* non-crystalline Ga-Zn oxide of metal composition Ga:Zn = 5:1, Ga atom (bonded to 4 O; 3.10 Å from the defect) at an O vacancy (charge +2; the missing O was bonded to 3 Ga; nearest metals Ga at 1.9 Å, Ga at 2.8 Å, Ga at 2.9 Å, Ga at 3.1 Å and Ga at 3.6 Å): HSE06 on r2SCAN geometries (remark: such values missed their lab check; a learned potential made the glass; includes a lasting rearrangement of the glass; the sign means little, as η is near 1) ⁷¹Ga quadrupolar coupling constant C_Q -28.1 MHz
* non-crystalline Ga-Zn oxide of metal composition Ga:Zn = 2:1, Ga atom (bonded to 4 O; to 5 O without the defect; 2.43 Å from the defect) at an O vacancy (charge +2; the missing O was bonded to 2 Ga and 2 Zn; nearest metals Ga at 2.1 Å, Zn at 2.2 Å, Ga at 2.4 Å, Ga at 3.5 Å and Zn at 3.5 Å): LAK on r2SCAN geometries (remark: such values missed their lab check; a learned potential made the glass; includes a lasting rearrangement of the glass) ⁷¹Ga quadrupolar coupling constant C_Q 26.3 MHz
* amorphous form of Ga₂O₃, Ga atom (bonded to 4 O; 3.97 Å from the defect) at an O vacancy (charge +2; the missing O was bonded to 2 Ga; nearest metals Ga at 2.5 Å, Ga at 2.9 Å, Ga at 3.2 Å, Ga at 3.4 Å and Ga at 3.6 Å): HSE06 on r2SCAN geometries (remark: such values missed their lab check; a learned potential made the glass; includes a lasting rearrangement of the glass) ⁷¹Ga quadrupolar coupling constant C_Q -12.6 MHz
* amorphous oxide with a metal composition of In:Ga:Zn = 1:4:1, Ga atom (bonded to 5 O; 3.66 Å from the defect) at an O vacancy holding two H (charge 0; as two H on metals; the missing O was bonded to 3 Ga; nearest metals Ga at 2.1 Å, Ga at 2.3 Å, Ga at 2.9 Å, Zn at 3.0 Å and Ga at 3.2 Å): r²SCAN (remark: such values missed their lab check; a learned potential made the glass; includes a lasting rearrangement of the glass) ⁷¹Ga quadrupolar coupling constant C_Q -11.6 MHz, η (EFG) 0.47
* non-crystalline In-Ga oxide of metal composition In:Ga = 1:5, Ga atom (bonded to 4 O; 3.92 Å from the defect) at an O vacancy holding two H (charge +2; as one H on metal and a hydroxyl; the missing O was bonded to 1 In and 2 Ga; nearest metals Ga at 1.8 Å, Ga at 1.9 Å, In at 2.3 Å, Ga at 3.1 Å and Ga at 3.3 Å): r²SCAN (remark: such values missed their lab check; a learned potential made the glass) ⁷¹Ga quadrupolar coupling constant C_Q 7.3 MHz, η (EFG) 0.81